## Ta-Ag compound TaAg (space group Pm-3m)
MN12-L results
589 nm reflectivity: 56.01 %
index of refraction n for 589 nm light: 2.413
589 nm extinction coefficient: 3.209
index of refraction n for 193 nm light: 2.115
193 nm extinction coefficient: 2.149

## nickel rhodium sulfide (NiRh2S4) (space group Fd-3m)
PBEsol results
589 nm reflectivity: 48.15 %
index of refraction n for 589 nm light: 3.913
589 nm extinction coefficient: 2.459
index of refraction n for 193 nm light: 1.821
193 nm extinction coefficient: 1.798

## Sn3TaTe5SSe2 (space group Pm)
rev-vdW-DF2 results
589 nm reflectivity: 45.80 %
index of refraction n for 589 nm light: 2.883
589 nm extinction coefficient: 2.489
index of refraction n for 193 nm light: 1.143
193 nm extinction coefficient: 1.983

## ordered Sn0.125Ge0.75Si0.125 (space group I-4)
PBEsol results
589 nm reflectivity: 45.99 %
index of refraction n for 589 nm light: 4.362
589 nm extinction coefficient: 1.886
index of refraction n for 193 nm light: 0.713
193 nm extinction coefficient: 2.452
energy at which optical absorption first reaches 10 per micrometre: 1.228 eV

## Hf-In-Ga compound Hf2In4Ga (space group P4/mbm), neutral gallium self-interstitial, periodic cell with 28 atoms
r²SCAN results
589 nm reflectivity: 56.25 %
589 nm extinction coefficient: 3.422
index of refraction n for 193 nm light: 0.969
193 nm extinction coefficient: 2.600

## Ta-Ti-Pt-Al compound TaTi3Pt2Al6 (space group P3m1)
r²SCAN results
589 nm reflectivity: 53.78 %
index of refraction n for 589 nm light: 3.249
589 nm extinction coefficient: 3.173
index of refraction n for 193 nm light: 1.734
193 nm extinction coefficient: 2.452

## cotunnite-type ZrO2
HSE06+BSE results
589 nm reflectivity: 18.08 %
index of refraction n for 589 nm light: 2.479
expt.: ZrO2 (phase not stated): refractive index = 2.19

## V3InO6 (space group R3)
r²SCAN results
589 nm reflectivity: 13.60 %
index of refraction n for 589 nm light: 2.165
589 nm extinction coefficient: 0.077
index of refraction n for 193 nm light: 2.631
193 nm extinction coefficient: 1.276

## strontium iridium oxide (SrIrO3) (space group P6_3mc)
PBEsol results
589 nm reflectivity: 13.24 %
index of refraction n for 589 nm light: 2.143
589 nm extinction coefficient: 0.039
index of refraction n for 193 nm light: 1.841
193 nm extinction coefficient: 1.468

## molybdenum iron silicide (MoFe3Si2) (space group P4/mmm)
r²SCAN results
589 nm reflectivity: 58.45 %
index of refraction n for 589 nm light: 4.412
589 nm extinction coefficient: 3.631
index of refraction n for 193 nm light: 2.469
193 nm extinction coefficient: 1.927

## Ca2CdO3 (space group P-3m1), F substituting for O (next to 3 Ca and 3 Cd), 1 in 12
r²SCAN results
589 nm reflectivity: 9.807 %
index of refraction n for 589 nm light: 1.911
589 nm extinction coefficient: 0.043
index of refraction n for 193 nm light: 2.085
193 nm extinction coefficient: 0.833

## magnesium silver gallium sulfide (Mg2AgGaS4) (space group I-42m)
HSE06+BSE results
589 nm reflectivity: 17.35 %
index of refraction n for 589 nm light: 2.428

## indium silver gallium sulfide (In3AgGa4S8) (space group P4/m)
PBEsol results
589 nm reflectivity: 26.16 %
index of refraction n for 589 nm light: 2.973
index of refraction n for 193 nm light: 1.853
193 nm extinction coefficient: 1.903

## Ti-Ni-Co-Al compound TiNiCo2Al10 (space group I4/mmm)
r²SCAN results
589 nm reflectivity: 47.86 %
index of refraction n for 589 nm light: 3.467
589 nm extinction coefficient: 2.578
index of refraction n for 193 nm light: 1.115
193 nm extinction coefficient: 2.645

## Zr-Pt-Al compound ZrPtAl (space group P-62m)
r²SCAN results
remark: doubtful: the cells may differ in a second way, such as a distortion that only some of them made, so their differences needn't come from the stated change
589 nm reflectivity: 53.84 %
index of refraction n for 589 nm light: 3.414
589 nm extinction coefficient: 3.179
index of refraction n for 193 nm light: 1.842
193 nm extinction coefficient: 2.248

## ordered ZrSe0.5S0.5 (space group Pc)
r²SCAN results
589 nm reflectivity: 46.47 %
index of refraction n for 589 nm light: 3.309
589 nm extinction coefficient: 2.482

## TiWSiGe3 (space group C2)
LDA results
589 nm reflectivity: 54.01 %
index of refraction n for 589 nm light: 4.032
589 nm extinction coefficient: 3.123
index of refraction n for 193 nm light: 1.624
193 nm extinction coefficient: 3.520

## ordered MgSc2Sn1.5Si0.5 (space group Amm2)
PBEsol results
589 nm reflectivity: 49.03 %
index of refraction n for 589 nm light: 2.856
589 nm extinction coefficient: 2.747
index of refraction n for 193 nm light: 0.945
193 nm extinction coefficient: 2.409

## gallium aluminum antimonide (GaAl5Sb6) (space group Pmm2), zinc replacing aluminum (site 2 of 3), substitution level 1/10
r²SCAN results
589 nm reflectivity: 34.94 %
index of refraction n for 589 nm light: 3.856
589 nm extinction coefficient: 0.355
index of refraction n for 193 nm light: 0.747
193 nm extinction coefficient: 2.303

## In-Sn-Ga-Bi compound In4Sn2GaBi (space group P-4m2)
PBEsol results
589 nm reflectivity: 86.06 %
index of refraction n for 589 nm light: 1.654
589 nm extinction coefficient: 6.357
index of refraction n for 193 nm light: 0.206
193 nm extinction coefficient: 1.928

## ordered Ag2Te0.5Se1.5S (space group Cm)
r²SCAN results
589 nm reflectivity: 44.63 %
index of refraction n for 589 nm light: 2.880
589 nm extinction coefficient: 2.398
index of refraction n for 193 nm light: 1.267
193 nm extinction coefficient: 1.607

## CdZn2CuSc3Si2 (space group Amm2)
r²SCAN results
589 nm reflectivity: 53.17 %
index of refraction n for 589 nm light: 4.059
589 nm extinction coefficient: 3.013
index of refraction n for 193 nm light: 1.283
193 nm extinction coefficient: 2.440

## strontium indium oxide (SrIn2O4) (space group P2_1/m)
G0W0+BSE results
589 nm reflectivity: 11.08 %
index of refraction n for 589 nm light: 1.998

## copper aluminum fluoride (CuAlF6) (space group R-3), neutral aluminum vacancy defect, periodic cell with 32 atoms
PBEsol results
589 nm reflectivity: 25.46 %
index of refraction n for 589 nm light: 1.737
589 nm extinction coefficient: 1.353
index of refraction n for 193 nm light: 1.098
193 nm extinction coefficient: 0.012

## zirconium titanium nitride (Zr2TiN2) (space group C2/m)
r²SCAN results
589 nm reflectivity: 51.78 %
index of refraction n for 589 nm light: 2.888
589 nm extinction coefficient: 2.973
index of refraction n for 193 nm light: 2.127
193 nm extinction coefficient: 1.671

## RbC3O3 (space group C2/m), neutral carbon self-interstitial, periodic cell with 28 atoms
r²SCAN results
589 nm reflectivity: 20.70 %
index of refraction n for 589 nm light: 1.580
589 nm extinction coefficient: 1.146
index of refraction n for 193 nm light: 1.493
193 nm extinction coefficient: 0.103

## Ta-Ti-Pt-Al compound TaTiPtAl3 (space group P6_3mc)
WC results
589 nm reflectivity: 54.36 %
index of refraction n for 589 nm light: 3.518
589 nm extinction coefficient: 3.228
index of refraction n for 193 nm light: 1.644
193 nm extinction coefficient: 2.583

## V-Mo-Cu compound VMoCu10 (space group C2/m)
optPBE-vdW results
remark: doubtful
589 nm reflectivity: 57.24 %
index of refraction n for 589 nm light: 4.076
589 nm extinction coefficient: 3.516
index of refraction n for 193 nm light: 1.190
193 nm extinction coefficient: 2.081

## hafnium titanium phosphide (Hf2Ti2P5) (space group C2/m)
LDA results
589 nm reflectivity: 48.12 %
index of refraction n for 589 nm light: 3.308
589 nm extinction coefficient: 2.636
index of refraction n for 193 nm light: 1.524
193 nm extinction coefficient: 2.193

## zinc-blende HgTe
r²SCAN-L results
589 nm reflectivity: 38.03 %
index of refraction n for 589 nm light: 3.014
589 nm extinction coefficient: 1.829
index of refraction n for 193 nm light: 1.301
193 nm extinction coefficient: 2.080
expt.: refractive index = 3.7

## zirconium selenide (ZrSe) (space group I4_1md)
PBEsol results
589 nm reflectivity: 46.23 %
index of refraction n for 589 nm light: 3.238
index of refraction n for 193 nm light: 2.355
193 nm extinction coefficient: 2.380

## AgAu4Sn (space group C2/m)
PBEsol results
589 nm reflectivity: 72.83 %
index of refraction n for 589 nm light: 1.705
589 nm extinction coefficient: 4.216
index of refraction n for 193 nm light: 1.482
193 nm extinction coefficient: 1.676